DFT results

1. SrTl in Pm-3m, r2SCAN-optimized geometry: r2SCAN + Boltzmann transport with a constant mean free path (remark: this method missed its lab check; the bands' parts of the mean Hall coefficient nearly cancel, so unequal scattering could change even its sign) ordinary weak-field Hall coefficient at 295 K (negative if electron-like) 0.587 ×10⁻¹⁰ m³/C
2. LiCaPb in P-6m2, r2SCAN-optimized geometry: r2SCAN + SOC + Boltzmann transport with a constant mean free path (remark: the same calculation in r2SCAN missed its lab check) ordinary weak-field Hall coefficient at 295 K (negative if electron-like) (field along a) 9.67 ×10⁻¹⁰ m³/C, ordinary weak-field Hall coefficient at 295 K (negative if electron-like) (field along c) 17.1 ×10⁻¹⁰ m³/C, ordinary weak-field Hall coefficient at 295 K (negative if electron-like) (averaged over directions) 12.1 ×10⁻¹⁰ m³/C